Formula	Case	Functional	Remark	Result
the aqueous cleavage of the Ge-H bond of Ge(SiH3)3-H (a cluster model of SiGe) by NH2O⁻	3 further explicit waters, etchant at 1 mol/L, associative path	PBE0-D3(BJ)/SMD//B3LYP-D4	this method missed its lab check; ωB97M-V's barriers for Ge and SiGe are far above those from measured etch rates	maximum Gibbs energy rise from the reactants or any minimum to a later transition state at 25 °C 126.3 kJ mol⁻¹; log10 of the Eyring rate constant per bond (s⁻¹) at 25 °C and 1 M etchant -9.3
wet-etch step in which H3PO4 and H3O⁺ in water jointly break the Si-O bond of the SiO2 cluster model Si(OSiH3)(OH)2-OSiH3	3 further explicit waters, etchant at 1 mol/L, its parts already together, associative path	PBE0-D3(BJ)/SMD//B3LYP-D4	this method missed its lab check	maximum Gibbs energy rise from the reactants or any minimum to a later transition state at 25 °C 72.0 kJ mol⁻¹; log10 of the reaction rate per bond in 1/s from the Eyring equation at 25 °C with the preassociated etchant complex at 1 M 0.2
Si–Cl bond scission by HF2⁻(aq) in the Si(SiH3)3–Cl cluster representing a halogen-etched Si surface	6 further explicit waters, etchant at 1 mol/L, associative path	LC-ωPBE-D3(BJ)/SMD//B3LYP-D4	this method missed its lab check; rough, as its top isn't a saddle	maximum Gibbs energy rise from the reactants or any minimum to a later transition state at 25 °C 44.2 kJ mol⁻¹; log10 of the Eyring rate constant per bond (s⁻¹) at 25 °C and 1 M etchant 5.1
the aqueous cleavage of the Ge-Ge bond of GeH2(GeH3)-GeH3 (a cluster model of germanium) by F⁻	1 further explicit water, etchant at 1 mol/L, direct path with no adduct	PBE0-D3(BJ)/SMD//B3LYP-D4	this method missed its lab check; with so few waters the barrier may be far off; ωB97M-V's barriers for Ge and SiGe are far above those from measured etch rates	maximum Gibbs energy rise from the reactants or any minimum to a later transition state at 25 °C 127.1 kJ mol⁻¹; log10 of the Eyring rate constant per bond (s⁻¹) at 25 °C and 1 M etchant -9.5
aqueous-phase scission of the aluminum–phosphorus bond in AlCl2(H2O)-PH2 (a molecular model for AlP) by the OH⁻ ion	3 further explicit waters, etchant at 1 mol/L, hydrolysis	DLPNO-CCSD(T)/CBS//B3LYP-D4 plus ωB97M-V/SMD solvation	this method missed its lab check; a lower path may exist; the metal has fewer neighbors than in many solids, so may react far more easily than its film; the metal may hold too few waters; ωB97M-V's barriers on metals are below measured ones	maximum Gibbs energy rise from the reactants or any minimum to a later transition state at 25 °C 51.5 kJ mol⁻¹; log10 of the Eyring rate constant per bond (s⁻¹) at 25 °C and 1 M etchant 3.8
GeH2(OH)-SiH3 + ClO⁻ reaction in aqueous solution (Ge–Si bond oxidation, SiGe cluster model)	3 further explicit waters, etchant at 1 mol/L, an alternative to the lowest path found, multistep oxidation	DLPNO-CCSD(T)/CBS//B3LYP-D4 plus ωB97M-V/SMD solvation	this method missed its lab check; only the oxidant's O transfer was searched, and its Cl transfer may be much faster; ωB97M-V's barriers for Ge and SiGe are far above those from measured etch rates	maximum Gibbs energy rise from the reactants or any minimum to a later transition state at 25 °C 48.2 kJ mol⁻¹
H2SO4-mediated Si–N bond cleavage in the Si(NHSiH3)3-NH2 cluster model of SiN_x in water	3 further explicit waters, etchant at 1 mol/L, its parts already together, an alternative to the lowest path found, associative path	ωB97M-V/SMD//B3LYP-D4	this method missed its lab check; rough, as a constrained structure stands in for a saddle; ωB97M-V's Si-N barriers are far below those from measured etch rates	maximum Gibbs energy rise from the reactants or any minimum to a later transition state at 25 °C 72.9 kJ mol⁻¹
wet-etch step in which HF in water breaks the Si-Ge bond of the SiGe cluster model Si(GeH3)(OH)2-GeH3	6 further explicit waters, etchant at 1 mol/L, associative path	ωB97M-V/C-PCM//B3LYP-D4	this method missed its lab check; ωB97M-V's barriers for Ge and SiGe are far above those from measured etch rates	maximum Gibbs energy rise from the reactants or any minimum to a later transition state at 25 °C 63.3 kJ mol⁻¹; log10 of the Eyring rate constant per bond (s⁻¹) at 25 °C and 1 M etchant 1.7
SiH2(GeH3)-GeH3 + HO2⁻ reaction in aqueous solution (Si–Ge bond oxidation, SiGe cluster model)	2 further explicit waters, etchant at 1 mol/L, an alternative to the lowest path found, multistep oxidation	PBE0-D3(BJ)/SMD//B3LYP-D4	this method missed its lab check; rough, as a constrained structure stands in for a saddle; ωB97M-V's barriers for Ge and SiGe are far above those from measured etch rates	maximum Gibbs energy rise from the reactants or any minimum to a later transition state at 25 °C 64.9 kJ mol⁻¹
cleavage of the Ge-H bond of GeH2(SiH3)-H (a cluster model of SiGe) by F⁻ with NH4⁺ in aqueous solution	3 further explicit waters, etchant at 1 mol/L, its parts already together, direct path with no adduct	ωB97M-V/SMD//B3LYP-D4	this method missed its lab check; ωB97M-V's barriers for Ge and SiGe are far above those from measured etch rates	maximum Gibbs energy rise from the reactants or any minimum to a later transition state at 25 °C 144.3 kJ mol⁻¹; log10 of the reaction rate per bond in 1/s from the Eyring equation at 25 °C with the preassociated etchant complex at 1 M -12.5
aqueous-phase scission of the gallium–oxygen bond in GaF2(H2O)-OGa(OH)2(H2O) (a molecular model for Ga2O3) by the HF2⁻ ion	3 further explicit waters, etchant at 1 mol/L, a path on which the metal first binds the new group	PBE0-D3(BJ)/SMD//B3LYP-D4	this method missed its lab check; the metal has fewer neighbors than in many solids, so may react far more easily than its film; the metal may hold too few waters; ωB97M-V's barriers on metals are below measured ones; forms with a further bridge, which can be much lower, were left out	maximum Gibbs energy rise from the reactants or any minimum to a later transition state at 25 °C 24.0 kJ mol⁻¹; log10 of the Eyring rate constant per bond (s⁻¹) at 25 °C and 1 M etchant 8.6
aqueous reaction of [BF3-F]⁻ with H2O, aided by HF, that breaks the B–F bond	3 further explicit waters, etchant at 1 mol/L, direct path with no adduct	ωB97M-V/SMD//B3LYP-D4	this method missed its lab check	maximum Gibbs energy rise from the reactants or any minimum to a later transition state at 25 °C 139.0 kJ mol⁻¹; log10 of the Eyring rate constant per bond (s⁻¹) at 25 °C and 1 M etchant -11.6; per-bond log_10(k_TST/L mol⁻¹ s⁻¹) at 25 °C in the dilute limit -11.6
aqueous cleavage of the Si-O bond of Si(OH)F2-OH by two HF	3 further explicit waters, etchant at 1 mol/L, its parts already together, an alternative to the lowest path found, associative path	DLPNO-CCSD(T)/CBS//B3LYP-D4 plus ωB97M-V/SMD solvation	this method missed its lab check	maximum Gibbs energy rise from the reactants or any minimum to a later transition state at 25 °C 48.2 kJ mol⁻¹
aqueous-phase HF2⁻ attack cleaving the Ti–N linkage of the TiF3-NH2 cluster representing an oxidized titanium nitride surface	3 further explicit waters, etchant at 1 mol/L, a path on which the metal first binds the new group	r²SCAN-D4/SMD//B3LYP-D4	this method missed its lab check; another path, with a much lower barrier, may be taken instead; the metal has fewer neighbors than in many solids, so may react far more easily than its film; the metal may hold too few waters; ωB97M-V's barriers on metals are below measured ones	maximum Gibbs energy rise from the reactants or any minimum to a later transition state at 25 °C 46.4 kJ mol⁻¹; log10 of the Eyring rate constant per bond (s⁻¹) at 25 °C and 1 M etchant 4.7
F⁻/NH4⁺ attack on the Si–O bond of Si(NH2)2(OH)–OSiH3 (SiON cluster model) in water	3 further explicit waters, etchant at 1 mol/L, its parts already together, associative path	r²SCAN-D4/SMD//B3LYP-D4	this method missed its lab check; probably overstates the barrier, as another protonated group would leave first	maximum Gibbs energy rise from the reactants or any on- or off-path minimum to a later transition state at 25 °C 72.8 kJ mol⁻¹; log10 of the reaction rate per bond in 1/s from the Eyring equation at 25 °C with the preassociated etchant complex at 1 M 0.0
Si-H oxidation of SiH2(OH)-H by H2O2(aq)	3 further explicit waters, etchant at 1 mol/L, multistep oxidation	PBE0-D3(BJ)/SMD//B3LYP-D4	this method missed its lab check	maximum Gibbs energy rise from the reactants or any minimum to a later transition state at 25 °C 97.4 kJ mol⁻¹; log10 of the Eyring rate constant per bond (s⁻¹) at 25 °C and 1 M etchant -4.3
the aqueous cleavage of the Si-C bond of SiF3-CH2SiH3 (a cluster model of SiC or SiCO) by water (helped by ethylenediamine)	3 further explicit waters, etchant at 1 mol/L, associative path	LC-ωPBE-D3(BJ)/SMD//B3LYP-D4	this method missed its lab check	maximum Gibbs energy rise from the reactants or any minimum to a later transition state at 25 °C 141.9 kJ mol⁻¹; log10 of the Eyring rate constant per bond (s⁻¹) at 25 °C and 1 M etchant -12.1
the aqueous cleavage of the Si-N bond of Si(NH2)2(OH)-NH2 (a cluster model of silicon nitride) by F⁻ with NH4⁺	3 further explicit waters, etchant at 1 mol/L, its parts already together, associative path	ωB97M-V/C-PCM//B3LYP-D4	this method missed its lab check; ωB97M-V's Si-N barriers are far below those from measured etch rates	maximum Gibbs energy rise from the reactants or any minimum to a later transition state at 25 °C 39.9 kJ mol⁻¹; log10 of the reaction rate per bond in 1/s from the Eyring equation at 25 °C with the preassociated etchant complex at 1 M 5.8
the aqueous cleavage of the Si-N bond of Si(NH2)2(OH)-N(SiH3)2 (a cluster model of silicon nitride) by two HF	3 further explicit waters, etchant at 1 mol/L, its parts already together, associative path	PBE0-D3(BJ)/SMD//B3LYP-D4	this method missed its lab check; probably overstates the barrier, as another protonated group would leave first; ωB97M-V's Si-N barriers are far below those from measured etch rates	maximum Gibbs energy rise from the reactants or any minimum to a later transition state at 25 °C 70.3 kJ mol⁻¹; log10 of the reaction rate per bond in 1/s from the Eyring equation at 25 °C with the preassociated etchant complex at 1 M 0.5
Si–Br bond scission via acid hydrolysis with H3O⁺(aq) in the post-halogen-etch silicon model cluster Si(SiH3)3–Br	6 further explicit waters, etchant at 1 mol/L, associative path	ωB97M-V/C-PCM//B3LYP-D4	this method missed its lab check; probably too high, as the hydronium must stay beside the bond	maximum Gibbs energy rise from the reactants or any minimum to a later transition state at 25 °C 50.7 kJ mol⁻¹; log10 of the Eyring rate constant per bond (s⁻¹) at 25 °C and 1 M etchant 3.9
the aqueous cleavage of the Si-O bond of Si(OSiH3)2(CH3)-OSiH3 (a cluster model of a low-k organosilicate) by water (helped by F⁻)	3 further explicit waters, etchant at 1 mol/L, associative path	ωB97M-V/SMD//B3LYP-D4	this method missed its lab check	maximum Gibbs energy rise from the reactants or any minimum to a later transition state at 25 °C 93.2 kJ mol⁻¹; log10 of the Eyring rate constant per bond (s⁻¹) at 25 °C and 1 M etchant -3.5; per-bond log_10(k_TST/L mol⁻¹ s⁻¹) at 25 °C in the dilute limit -3.5
the aqueous cleavage of the Si-O bond of Si(OH)3-OTi(OH)3 (a cluster model of a silicate of Ti) by HF2⁻	3 further explicit waters, etchant at 1 mol/L, associative path	LC-ωPBE-D3(BJ)/SMD//B3LYP-D4	this method missed its lab check; the metal has fewer neighbors than in many solids, so may react far more easily than its film; the metal may hold too few waters; forms with a further bridge, which can be much lower, were left out	maximum Gibbs energy rise from the reactants or any minimum to a later transition state at 25 °C 39.0 kJ mol⁻¹; log10 of the Eyring rate constant per bond (s⁻¹) at 25 °C and 1 M etchant 6.0
aqueous-phase water attack that cleaves the Si-O bond of a low-k carbon-doped oxide model (the Si(CH3)3-OH cluster)	3 further explicit waters, in pure water, direct path with no adduct	ωB97M-V/SMD//B3LYP-D4	this method missed its lab check	maximum Gibbs energy rise from the reactants or any minimum to a later transition state at 25 °C 155.2 kJ mol⁻¹; log10 of the pseudo-first-order Eyring rate constant per bond in s⁻¹ at 25 °C in pure water -14.4
wet-etch reaction in which aqueous OH⁻ breaks the Ge-Ge bond of germanium modeled as a Ge(GeH3)(OH)2-GeH3 cluster	2 further explicit waters, etchant at 1 mol/L, associative path	ωB97M-V/C-PCM//B3LYP-D4	this method missed its lab check; ωB97M-V's barriers for Ge and SiGe are far above those from measured etch rates	maximum Gibbs energy rise from the reactants or any minimum to a later transition state at 25 °C 50.8 kJ mol⁻¹; log10 of the Eyring rate constant per bond (s⁻¹) at 25 °C and 1 M etchant 3.9